First-principles data

DFT (r2SCAN) predicts that ordered Sr3Ga0.5Al0.5 (space group I4/mmm) has an average volume per atom of 43 A^3/atom.
hybrid DFT (HSE06) predicts that C14H16N2 (space group P21/c) has a computed direct band gap of 4.04 eV and a computed fundamental gap including spin–orbit effects of 4.02 eV.
DFT (r2SCAN) predicts that Ni3RuSi2 (space group Pmc21) has an elastic constant C11 of 352 GPa, an elastic constant C12 of 177 GPa, an elastic constant C13 of 190 GPa, an elastic constant C22 of 379 GPa, an elastic constant C23 of 180 GPa and an elastic constant C33 of 292 GPa.
DFT (r2SCAN) predicts that Ca5LaMg4 (space group P4/mmm) has a ΔHf of 0.0 eV per atom.